r²SCAN predicts that a Ga atom (bonded to 4 O; 3.90 Å from the defect) at interstitial H (charge -1; as a hydroxyl; nearest metals Zn at 2.6 Å, Zn at 2.7 Å, In at 2.7 Å, In at 2.9 Å and Zn at 3.4 Å) in amorphous InGaZnO4 (remark: not checked against measurements; a learned potential made the glass; it may ionize in a larger cell; metals trap two of the electrons, and in HSE06 such forms are almost never as stable as charge +1; without the cell's charged background, about 0.2 eV higher per unit of positive charge; with the core hole its sign may differ) has an initial-state gallium 1s core-electron binding energy minus its mean value in the film without defects of -0.04 eV and an initial-state Ga 1s core-level shift (CLS) from the same atom's binding energy in the pristine structure of 0.07 eV.